DFT results

- ZrScCo4Al2 (P4/mmm): HSE12s (remark: doubtful) atomic volume 15.6 A^3/atom
- AgIn$_5$ (No. 123), (110) face, 4.6 Å thick: rMS-RPBEl (remark: doubtful: it includes the strain energy of another functional's geometry) surface energy σ 0.47 J/m2